Computed values

r²SCAN run on Sc2Mg2Cu3 (R-3m) finished: real part of the dielectric function at 633 nm = -7.0, imaginary relative permittivity (2nk) at 633 nm = 12
r²SCAN run on AgZn2 (Cmcm) finished: real part of the dielectric function at 633 nm = -7.9, imaginary relative permittivity (2nk) at 633 nm = 12
r²SCAN run on Mg3ZrPt4 (Pmma) finished: real part of the dielectric function at 633 nm = -4.5, imaginary relative permittivity (2nk) at 633 nm = 20
r²SCAN run on Zr3CBi (Cmmm) finished: real part of the dielectric function at 633 nm = 2.0, imaginary relative permittivity (2nk) at 633 nm = 16
r²SCAN run on LaMg3Ag2 (P6/mmm) finished: real part of the dielectric function at 633 nm = -14, imaginary relative permittivity (2nk) at 633 nm = 13
r²SCAN run on CoRu (Pmma) finished: real part of the dielectric function at 633 nm = -11, imaginary relative permittivity (2nk) at 633 nm = 43
r²SCAN run on Nb2Zn3Ga3 (Pmmm) finished: real part of the dielectric function at 633 nm = 7.7, imaginary relative permittivity (2nk) at 633 nm = 15
r²SCAN+U run on AgNiF4 (Cmmm) finished: real part of the dielectric function at 633 nm = 2.1, imaginary relative permittivity (2nk) at 633 nm = 1.7
r²SCAN run on LaIr (P63/mmc) finished: real part of the dielectric function at 633 nm = 13, imaginary relative permittivity (2nk) at 633 nm = 10
r²SCAN run on Sr2CaSn9 (P4/mmm) finished: real part of the dielectric function at 633 nm = -31, imaginary relative permittivity (2nk) at 633 nm = 20
r²SCAN run on TiVB4 (Immm) finished: real part of the dielectric function at 633 nm = -0.06, imaginary relative permittivity (2nk) at 633 nm = 23
r²SCAN run on Hf5IrZn4 (P4/mmm) finished: real part of the dielectric function at 633 nm = 2.8, imaginary relative permittivity (2nk) at 633 nm = 27
r²SCAN run on Mg2ZnIn2 (Amm2) finished: real part of the dielectric function at 633 nm = -27, imaginary relative permittivity (2nk) at 633 nm = 24
r²SCAN run on TiIrCuZn (I-4m2) finished: real part of the dielectric function at 633 nm = 4.7, imaginary relative permittivity (2nk) at 633 nm = 27
r²SCAN run on PtAg2Zn5 (I4/mmm) finished: real part of the dielectric function at 633 nm = -12, imaginary relative permittivity (2nk) at 633 nm = 12
r²SCAN+rVV10 run on Sr7Sb3N2 (I4/mmm) finished: real part of the dielectric function at 633 nm = 7.1, imaginary relative permittivity (2nk) at 633 nm = 0.73